BaCaSi (barium calcium silicide) (space group Pnma, #62) by r2SCAN+rVV10 => density ρ 3.49 g/cm³, energy relative to competing phases -39 meV per atom, cohesive energy 3.64 eV/atom
Ca2LaRuO6 (calcium lanthanum ruthenium oxide) (space group Pc, #7) by r2SCAN => density ρ 5.22 g/cm³, energy relative to competing phases -18 meV per atom, cohesive energy 5.86 eV/atom
BaAl2O4 (barium aluminum oxide) (space group P212121, #19) by r2SCAN => density ρ 4.07 g/cm³, energy relative to competing phases -22 meV per atom, cohesive energy 6.27 eV/atom; vs lab value: BaAl2O4 (P63): density 3.99 g/cm³
ZnRu15C64O64 (space group C2/m) by r2SCAN+rVV10 => density ρ 2.56 g/cm³, energy relative to competing phases 270 meV per atom, cohesive energy 6.07 eV/atom
Ga2Ti2O7 (gallium titanium oxide) (space group P21/c, #14) by r2SCAN => density ρ 4.18 g/cm³, energy relative to competing phases 96 meV per atom, cohesive energy 5.82 eV/atom
PtSc7B24O48 (space group P1, #1) by r2SCAN => density ρ 2.83 g/cm³, energy relative to competing phases 60 meV per atom, cohesive energy 6.73 eV/atom
La27RhPt17 intermetallic (space group P1, #1) by r2SCAN => density ρ 9.49 g/cm³, energy relative to competing phases 11 meV per atom, cohesive energy 5.66 eV/atom, electronic density of states at the Fermi level N(E_F) 0.88 per eV per atom
Ti6O (titanium oxide) (space group P-31m, #162), non-spin-polarized by r2SCAN => density ρ 4.72 g/cm³, cohesive energy 5.30 eV/atom, electronic density of states at the Fermi level N(E_F) 0.624 per eV per atom